Calculated properties

1. N dangling-bond site backed by two Si with H added, close to the Si$_3$N$_4$/polar-GaN interfaces, 2.7 Å deep in a-Si$_3$N$_4$ on Ga-face GaN (0001), interface 1: HISS (remark: one site in one model; a lower structure may be missing; a form with H as a separate proton is probably lower; not checked against measurements) binding energy with respect to free atomic hydrogen (positive if favorable) for a Fermi level at the GaN valence band edge 4.01 eV
2. Si on Ga's site with added H near the interface of Al2O3 on GaN(0001), 0.9 Å inside GaN from interface 1, Al$_2$O$_3$/GaN on the (0001) Ga face: r2SCAN meta-GGA (remark: one site in one model; not checked against measurements) energy released on binding a free H atom with the Fermi level at the bottom of the GaN conduction band 1.59 eV
3. an O vacancy with added H near the interface of amorphous ZrO2 on amorphous Al2O3, 5.4 Å into the amorphous ZrO2 from interface 1: HSE06 hybrid DFT (remark: one site in one model; not checked against measurements) energy required to remove the H atom to a free neutral atom at fixed defect charge +1 3.35 eV
4. C_O-H complex near the a-Al$_2$O$_3$/a-InGaZnO$_4$ interface, 6.9 Å deep in a-InGaZnO$_4$, measured from interface 1: r2SCAN meta-GGA (remark: one site in one model; includes a wider rearrangement of the stack; an unsure charge correction; the passivant doesn't stay bonded at the defect; its depth differs with its charge; not checked against measurements) hydrogen binding energy (positive when bound, relative to the free atom) for E$_F$ at the top of the valence band of amorphous InGaZnO$_4$ 4.73 eV, E$_{bind}$ of H (isolated-atom reference, positive = stable against loss of the atom), E$_F$ at mid-gap of amorphous InGaZnO$_4$ 3.97 eV, binding energy of H relative to a free H atom (positive if bound), Fermi level at the CBM of amorphous InGaZnO$_4$ 3.22 eV